Computed values

According to HSE06 ΔSCF on r²SCAN+rVV10 geometries, a surface Al atom (bonded to 6 O; 3.3 Å below the surface's top heavy atom; one of 14 alike) of hydroxylated α-Al2O3(0001) (5.1 terminal OH/nm², 5.1 bridging OH/nm²) (remark: its calibration, in a metal, may not carry over) has an Al 2p3/2 binding energy (referenced to the vacuum level, calibrated to one measured line) of 79.50 eV.

At the DFT-r2SCAN level, a free-standing 0.45 nm diameter [0001] nanowire of Pd2Si in P-62m (4 atoms per repeat, as Pd2Si2) (remark: partly reconstructed from the ideal cut) shows an average bond length change upon relaxation from the ideal cut of 0.8 % and a greatest width of the nanowire between atomic centres of 3.1 Å.

According to scalar-relativistic r²SCAN, an isolated neutral P–Rb atom pair (lowest-energy spin-unrestricted solution found) has a N_α − N_β at R = 0.5 Å of 4, a N_α − N_β at R = 0.6 Å of 4, a N_α − N_β at R = 0.7 Å of 4, a N_α − N_β at R = 0.8 Å of 4, a N_α − N_β at R = 0.9 Å of 0.00 and a N_α − N_β at R = 1 Å of 0.00.

At the ωB97X-D3(BJ) level, gaseous IrI(CO)⁻ (doublet, anion of: carbonyliodoiridium) shows an Ir–I distance of 2.619 Å, an Ir–C distance of 1.801 Å and a bond angle ∠(C–Ir–I) of 180 deg.